Task: estimate the HSE result for orthorhombic MgCdZn$_{2}$Ge$_{2}$O$_{8}$ in Imm2 (remark: doubtful: it includes the strain energy of another functional's geometry).
Answer: ΔE$_{mix}$ vs. Imma CdZnGeO$_{4}$ and Imma MgZnGeO$_{4}$ 13.86 meV atom⁻¹